At the r²SCAN level, a Zn atom (bonded to 4 O and 1 H; to 4 O without the defect; 1.77 Å from the defect) at interstitial H (charge -1; as H on metal; nearest metals Zn at 1.6 Å, Zn at 1.8 Å, In at 2.7 Å, In at 2.7 Å and Zn at 3.2 Å) in InGaZnO4 with an amorphous structure (remark: not checked against measurements; a learned potential made the glass; usually not the lowest form at this charge; includes a lasting rearrangement of the glass; without the cell's charged background, about 0.2 eV higher per unit of positive charge; with the core hole its sign may differ) shows an initial-state Zn 1s core-level shift (CLS) from the mean Zn binding energy in the defect-free film of -0.04 eV and a change in the atom's initial-state Zn 1s binding energy on introducing the defect of -0.07 eV.